r²SCAN+U run on Fe2O3 (Pna2_1) finished: highest phonon frequency = 738 cm-1, mean phonon frequency = 362 cm-1, Debye temperature of the mean phonon frequency = 695 K, widest phonon gap = 0 cm-1, zero point energy = 67.4 meV/atom, isochoric specific heat at 298 K = 0.596 J/(g K) [measured: Fe2O3 (hematite, R-3c): Debye temperature = 660 K (from elastic constants)]